1. a-SiO2 with a surface OH coverage of 4.1 per nm², reaction O-H* + MoO2Cl2 → O-MoO2Cl* + HCl at a full inhibitor layer of tris(dimethylamino)(methyl)silane (bound by SiMe(NMe2)3 + H* → SiC5H15N2* + C2H7N; 1.4 per nm²), less one molecule per cell,, 1.45 nm² cell: optB88-vdW//r2SCAN+rVV10 (remark: not checked against measurements; one patch of a glass that a learned potential made; the slab has a lower form) saddle-point energy relative to the isolated reactants -0.18 eV, transition-state energy relative to the adsorbed state 0.72 eV, reaction energy before product desorption, relative to the separated reactants -0.77 eV, reaction energy from the separated reactants to the separated products -0.16 eV